the tantalum molybdenum nitride TaMoN₂ [P6₃/mmc] was studied in PET-OMat-S (machine-learned potential) (remark: without LO-TO splitting), where its ω_max(Γ) equals 655 cm-1.
Within GGA-PBEsol, CsCl-type MgPd [Pm3̄m] ((001) in-plane biaxial strain of +1%) (remark: doubtful) is found to have a Fermi velocity averaged over the Fermi surface of 6.642 10⁵ m/s and a strain energy of -3.192 meV/atom.
B1 barium selenide (under 3 GPa) was studied in GLLB-SC, where its m_h* (harmonic average over directions) equals 0.507 m_0.
Within PET-OMAD-S (machine-learned potential), Ba2SrHg3 [P-3m1] is found to have a ΔH_f of -0.55 eV/atom.